| compound | space group | functional | electron λ_mfp(300 K) [nm] |
|---|---|---|---|
| C15 MgZn2 | Fd-3m | phonons alone in PBEsol, at 300 K | 22.9 |
| La₃PdIn₅ | #189 | phonons alone in PBEsol, at 300 K | 6.4 |
| Ni₃InSnS₂ | #166 | phonons alone in PBEsol, at 300 K | 6.3 |
| CaYS2 | R-3m | phonons alone in PBEsol, at 300 K | 8.5 |
| Li₂IrAl | #216 | phonons alone in PBEsol, at 300 K | 17.2 |
| Pd₅InP | #123 | phonons alone in PBEsol, at 300 K | 28.7 |
| LaNiC2 | Cc | phonons alone in PBEsol, at 300 K | 3.3 |
| Laves phase RbBi₂ | - | phonons alone in PBEsol, at 300 K | 4.7 |
| ordered Hf₀.₅Zr₀.₅C | #123 | phonons alone in PBEsol, at 300 K | 22.8 |
| SrNiSn₂ | #63 | phonons alone in PBEsol, at 300 K | 6.4 |
| Zr₂PN | #194 | phonons alone in PBEsol, at 300 K | 21.7 |
| NaGa₂Al₂ | #139 | phonons alone in PBEsol, at 300 K | 19.9 |
| KAuZn | #129 | phonons alone in PBEsol, at 300 K | 8.1 |
| Cu₆Sb | #123 | phonons alone in PBEsol, at 300 K | 13.1 |
| Zr4C3N | Pm-3m | phonons alone in PBEsol, at 300 K | 10.7 |
| Ti₂W₃Tc | #123 | phonons alone in PBEsol, at 300 K | 11.1 |
| YPd₂Si₂ | #139 | phonons alone in PBEsol, at 300 K | 8.1 |
| SrPdP | #194 | phonons alone in PBEsol, at 300 K | 5.8 |
| Ni₃HgBiS₂ | #166 | phonons alone in PBEsol, at 300 K | 5.7 |
| LaLuCd₂In₂ | #156 | phonons alone in PBEsol, at 300 K | 19.1 |
| CaCu₂Si₂ | #139 | phonons alone in PBEsol, at 300 K | 14.8 |
| YCuSn | #186 | phonons alone in PBEsol, at 300 K | 29.6 |
| SrRhHgH | #187 | phonons alone in PBEsol, at 300 K | 16.9 |
| NiRhBe₂ | #225 | phonons alone in PBEsol, at 300 K | 25.6 |